Formula  Case  Method  Remark  Rigid dissociation energy for loss of neutral F (no atoms relaxed) [eV]
(-111) surface of monoclinic HfO2, hydroxylated with 2.3 terminal and 2.3 bridging OH groups per nm², after exchange of OH for F at 3.1 per nm²  recoil ejection of F from the surface, kick along the outward normal to the F atom, which has 2 F-Hf bonds to the surface and lies 0.81 Å below the highest atom, 1.31 nm² cell at 0 K  r²SCAN  not checked against measurements  7.03